Computed values

GeH4 adsorbed on bare monoclinic HfO2(001), coverage 0.95 per nm², intact; r2SCAN+rVV10 (remark: the surface is metastable, as it has a lower form; at best metastable, as a reacted form is lower in r2SCAN+rVV10); q_ads (Bader, net): 0.04 e; adsorbate-induced shift of the vacuum level: -0.55 eV
α-cristobalite SiO2(101) with 4.9 single silanols per nm², band of the Si-O stretch of O bonded to Mo and Si (mixed with the rock of CH3 bonded to N; one mode per cell) at the reacting site after the step O-H* + Mo(NtBu)2(NMe2)2 → O-Mo(NtBu)2(NMe2)* + HNMe2, 1.6 nm² cell; rev-vdW-DF2 (remark: such values missed their lab check in r2SCAN+rVV10; the product may have lower forms); wave number (harmonic): 1029 cm^-1